Calculated properties

PbGeSi in Cm, #8; r2SCAN; calculated density: 6.286 g/cm³; average nearest-neighbour interatomic distance: 2.493 Å; length of lattice vector a: 14.02 Å; lattice parameter b: 4.232 Å; lattice parameter c: 12.15 Å; β (conventional cell): 115.5 °
Hf3Nb2CN4 in R-3m, neutral Nb vacancy, 40-atom cell; PBEsol; average nearest-neighbor outward relaxation at the defect site: 0.027 Å; displacement d_max of the most displaced host atom: 0.113 Å
ZnSnN2 in P-6m2, (11-20) surface, 5.4 Å film; PBE+D3 (remark: doubtful: it includes the strain energy of another functional's geometry); γ_surf: 1.1 J/m^2
ordered Ta0.5Nb0.5V2N3 in Amm2, #38; r2SCAN+rVV10 (remark: doubtful: it includes the strain energy of another functional's geometry); mixing energy relative to TaNb5N6 and TaV5N6 in the P-62m structure: 18.41 meV per atom
monoclinic CoGe; PBEsol; enthalpy of formation: -0.3 eV atom⁻¹
ordered HgSe0.5Te0.5 in P3m1, #156; PET-OMat-S (machine-learned potential); volume: 34 Å^3/atom
KBiS2 in R-3m, neutral S vacancy, 28-atom cell, from the pure elements; PBEsol; ΔEf: 2.2 eV
Na3AgLi4S4 in P-43m, #215; PBE; harmonic average of the effective mass of holes over crystal directions: 0.817 m₀; isotropic shear modulus μ (Hill approximation): 13.54 GPa; Young's modulus (Voigt–Reuss–Hill average): 36.27 GPa; maximum zone-centre vibrational frequency of the computational cell: 341.9 cm⁻¹; mixing energy relative to NaLiS and AgLiS in the F-43m structure: 3.159 meV per atom; νH: 0.339
LiGaSSe in P3m1, #156, neutral Li vacancy, 36-atom cell, from the pure elements; PBE; ΔEf: 2.4 eV
LiF, (110) surface plane, 15.6 Å film; PBEsol; EA: 1.0 eV; vs measured: LiF (Fm-3m): electron affinity = 1 eV (nanostructure, 15 nm nanocrystalline film on Si(001), not epitaxial, (e)
Ca6SnGeO2 in Fm-3m; r2SCANh; calculated bandgap: 0.5 eV
B1 LiH, (110) surface plane, 7.0 Å film; PBE; γ_surf: 0.7 J/m^2
InGa2Al3Sb6 in P31m, #157; PBE; volume: 31 Å^3/atom
Si3CGe2 in P3m1, #156, neutral C-on-Ge antisite defect (site 2 of 2), 24-atom cell, from the pure elements; PBE+D2 (remark: doubtful: it includes the strain energy of another functional's geometry); ΔEf: 0.6 eV
BaSnF4 in P4/nmm, sheet, 1 layer; r2SCAN+rVV10; IP: 5.9 eV
Hf2Zr2C3N in C2/m, #12, under +0.8% of biaxial strain in the (10-10) plane (on the ordered crystal's own axes); PBE; length of lattice vector a: 5.681 Å; lattice parameter b: 3.320 Å; lattice parameter c: 10.98 Å
monoclinic AlNbO4; HSE06@PBE; calculated bandgap: 5.6 eV
WMoSe2Te2 in P3m1, Ta substituting for W, 1 in 4; rev-vdW-DF2; substitutional energy: -0.7 eV
AlInGa10Te10Se2, isolated sheet; HSE06 (remark: doubtful: it includes the strain energy of another functional's geometry); E_mix (reference: InGa5Te5Se and AlGa5Te5Se sheets of the same type): 0.245 meV per atom
CaCoAuAl9 in P-6m2, #187, substitutional Si impurity at the Al site (10-fold site), 1 in 18; PBEsol; density of states N(E) averaged over approximately EF ± 0.4 eV: 0.393 states/eV per atom
Ni2ZnGe in Fm-3m, neutral Ge vacancy, 32-atom cell; r2SCAN; density of states N(E) averaged over approximately EF ± 0.4 eV: 0.519 states/eV per atom
TiNbSi4 in F222, #22; revPBE (remark: doubtful: it includes the strain energy of another functional's geometry); enthalpy of formation: -0.5 eV atom⁻¹
WS2, isolated sheet, under -2% of biaxial strain in its plane; RPBE; IP: 5.5 eV
BiGaO3 in R3c, (11-20) surface, 11.0 Å film; HSE06@PBE; calculated bandgap: 3.6 eV